{"compound": "5-coordinate surface site on α-AlF3(01-12)", "system": "ligand transfer F* + TiCl4 → Cl* + TiFCl3, which hands Cl to a top Al atom (originally bonded to 5 F; already with 2 Cl in place of as many F), 1.92 nm² supercell", "method": "r2SCAN+rVV10", "remark": "other bonds change too; the ligand ends on another atom", "ZPE correction to the reaction energy (separated reactants → separated products) [eV]": -0.01}